Calculated properties

Compound & Symmetry & Case & Theory & Result \\
\hline
monoclinic HfO$_2$ & P2$_1$/c & $\mathrm{Ba_{Hf}}$–$\mathrm{C_{O}}$ center & r²SCAN & minimum computed energy of the pair at 4.6 Å relative to the pair at its shortest separation (total charge -4) -0.86 eV; minimum computed energy of the pair at 4.92 Å relative to the pair at its shortest separation (total charge -4) -1.19 eV \\
zircon-type ZrSiO$_4$ & - & $\mathrm{F_{O}}$–$\mathrm{F_{O}}$ center & r²SCAN & minimum computed energy of the pair at 3.38 Å relative to the pair at its shortest separation (total charge +2) -0.04 eV; minimum computed energy of the pair at 4.06 Å relative to the pair at its shortest separation (total charge +2) 0.08 eV; minimum computed energy of the pair at 4.16 Å relative to the pair at its shortest separation (total charge +2) -0.06 eV; minimum computed energy of the pair at 4.21 Å relative to the pair at its shortest separation (total charge +2) 0.15 eV; minimum computed energy of the pair at 4.55 Å relative to the pair at its shortest separation (total charge +2) -0.06 eV; minimum computed energy of the pair at 4.92 Å relative to the pair at its shortest separation (total charge +2) -0.03 eV \\
anatase TiO$_2$ & - & $\mathrm{F_{O}}$–$\mathrm{V_{O}}$ center & r²SCAN & minimum computed energy of the pair at 5.88 Å relative to the pair at its shortest separation (total charge +3) 0.12 eV \\